Compound & Symmetry & Theory & Result \\
\hline
Ag2Pd2AuSn & P1, triclinic & MS-B86bl & DOS within ~0.4 eV of E_F 0.331 states/eV per atom; excess enthalpy over a mechanical mixture of C2 Ag4AuSn and C2 Pd4AuSn -23.14 meV/atom \\
InNiBi & F-43m, cubic & DFT (LDA) & DOS within ~0.4 eV of E_F 0.472 states/eV per atom \\
LuSc2S4 & C2/m, monoclinic & DFT-HSE06 & DOS within ~0.4 eV of E_F 0.242 states/eV per atom; excess enthalpy over a mechanical mixture of C2/m Sc3S4 and C2/m Lu3S4 0.338 meV/atom \\
WPt5 & P2/m, monoclinic & r²SCAN-L & DOS within ~0.4 eV of E_F 0.880 states/eV per atom \\